At the LDA level, NiAg2Cu5 in Pmmm, #47 (remark: doubtful: it includes the strain energy of another functional's geometry) shows a formation energy of 0.2 eV per atom.
According to PET-OMAD-S+D3(BJ) (machine-learned potential), InBr in Cmcm, #63 (-4.5% biaxial strain in the (010) plane, other dimensions held) has a wavenumber of the lowest-lying optical phonon at the Brillouin zone centre (negative if imaginary) of 32.43 1/cm.
At the rVV10 level, C10Cl4N4S4 in P2_1/c, #14 shows a formation energy of 0.0 eV per atom.
At the MACE-MPA-0 (machine-learned potential) level, VAu3 in P6_3/mmc, #194 (remark: not the ground state) shows a K0 of 132 GPa.